Task: estimate the optPBE-vdW result for the K₃NbSe₂Te₂(110) surface (Fmm2) (thickness t = 20.2 Å).
Answer: electron affinity 3.93 eV

Task: estimate the r²SCAN+rVV10 result for the (11-20) surface of Si4CGe3 (P3m1) (9.2 Å film).
Answer: electron affinity 4.62 eV

Q: What does r2SCAN give for the (001) surface of Tl2RuCl2Br4 (C2/m) (11.7 Å film)?
A: The electron affinity is 5.73 eV.

Task: estimate the PBEsol result for the (110) surface of SrScCuSSe2 (Cmcm) (11.2 Å film).
Answer: electron affinity 3.72 eV

Q: What does PBEsol give for the (010) surface of Ga6P2As3Sb (Cm) (12.0 Å film)?
A: The electron affinity is 3.99 eV.

Q: What does PBEsol give for the CeS₂(100) surface (P4/nmm) (thickness t = 4.0 Å)?
A: The electron affinity is 5.48 eV.

Task: estimate the r2SCAN result for the CsTlTeSe₂(010) surface (C2/m) (thickness t = 10.7 Å).
Answer: electron affinity 2.86 eV

Task: estimate the HSE06 result for the (010) surface of BiSb3Te6 (P21/m) (6.4 Å film) (remark: doubtful).
Answer: electron affinity 4.14 eV

Task: estimate the PBEsol result for the (010) surface of WSnS3Te (Imm2) (8.7 Å film).
Answer: electron affinity 4.48 eV

Q: What does LDA give for the BeHgZnS₃(100) surface (Imm2) (thickness t = 7.4 Å)?
A: The electron affinity is 4.44 eV.

Q: What does r²SCAN+D3(BJ)-ATM give for an atomically thin sheet of SnTeS₄ (P2/m) (4L)?
A: The electron affinity is 5.16 eV.

Q: What does r2SCAN give for the AlSiP₃(100) surface (Pnma) (thickness t = 5.9 Å) (remark: doubtful: the cells may differ in a second way, such as a distortion that only some of them made, so their differences needn't come from the stated change)?
A: The electron affinity is 3.96 eV.

Q: What does PBEsol give for the (101) surface of LiLuS2 (I41/amd) (9.5 Å film)?
A: The electron affinity is 3.43 eV.

Task: estimate the r²SCAN+D3(BJ)-ATM result for the SrMg₂O₃(100) surface (Immm) (thickness t = 8.3 Å).
Answer: electron affinity 1.88 eV

Q: What does r²SCAN+SOC give for the (110) surface of BaMgH4 (Cmcm) (3.9 Å film)?
A: The electron affinity is 1.36 eV.

Q: What does LDA give for the LiMgN(110) surface (F-43m) (thickness t = 3.5 Å)?
A: The electron affinity is 2.44 eV.